DFT results

beta-quartz SiO2 / DFT (PBEsol) / energy relative to the P6522 structure 0.27 meV/atom